transition-state theory on optB88-vdW//r2SCAN+rVV10 (no better than guessing on published processes) run on bare Mo(110) versus GaN(0001), with OH on three in four of the top Ga atoms and H2O on the rest, initial uptake of MoCl5 with no inhibitor, precursor at 10 Pa (remark: r2SCAN+rVV10 missed its lab check on sticking probabilities; first steps on ideal surfaces, not a film's selectivity; the slab has a lower form; this approach missed its lab check on selectivity; uptake on GaN is rough; uptake on Mo(110) may be too high) finished: log10 of the relative uptake rate on Mo(110) versus GaN at 250 °C = 0.5, log10 of the relative uptake rate on Mo(110) versus GaN at 400 °C = 1.9, log10 of the relative uptake rate on Mo(110) versus GaN at 550 °C = 2.8